TPSS gives AlZr₆SiC₄ [P6̄m2, #187] (remark: doubtful: it includes the strain energy of another functional's geometry) a formation energy per atom of -0.92 eV per atom.
revPBE gives the zinc gallium aluminum oxide Zn₂GaAl₃O₈ [Cm, #8] (remark: doubtful: it includes the strain energy of another functional's geometry) a formation energy per atom of -2.17 eV per atom.